- SiOCH model surface of methylated a-SiO<sub>2</sub> (2.8 Si-CH<sub>3</sub>/nm², 1.4 OH/nm²), reaction O-[C3H9Si]* + Ir(acac)3 → O-Ir(acac)2* + [C3H9Si]acac (Ir(acac)3 = tris(acetylacetonato)iridium) at a full inhibitor layer of (dimethylamino)trimethylsilane (bound by SiMe3(NMe2) + H* → SiC3H9* + C2H7N; 0.7 per nm²), 1.45 nm² surface unit cell, gas-phase pressure of 10 Pa: transition-state theory on ωB97M-V//r2SCAN+rVV10 (remark: not checked against measurements; crowded by its periodic images; from a constrained structure, not a true saddle; one patch of a glass that a learned potential made; the final products' energy is unknown; the slab may have a lower form; with estimated vibrations) log10 of the net rate per site in s⁻¹, ignoring competing reactions (150 °C) -39.7, log10 of the net rate per site in s⁻¹, ignoring competing reactions (250 °C) -33.0, log10 of the net rate per site in s⁻¹, ignoring competing reactions (350 °C) -28.4
- amorphous Si<sub>3</sub>N<sub>4</sub> film surface with NH<sub>2</sub> and NH site densities of 4.3 and 4.3 nm⁻², respectively, reaction Mo(CO)6 → Mo(CO)5* + CO at a full inhibitor layer of butylamine (bound by BuNH2 → C4H11N*; 1.7 per nm²), 1.16 nm² surface unit cell, gas-phase pressure of 10 Pa: transition-state theory on rev-vdW-DF2//r2SCAN+rVV10 (remark: not checked against measurements; its edge-sharing tetrahedra may be unusually reactive; one patch of a glass that a learned potential made; the reference layer relaxed to a lower form; the slab has a lower form; with estimated vibrations) log10 of the net rate per site in s⁻¹, ignoring competing reactions (150 °C) -7.9, log10 of the net rate per site in s⁻¹, ignoring competing reactions (250 °C) -6.4, log10 of the net rate per site in s⁻¹, ignoring competing reactions (350 °C) -5.4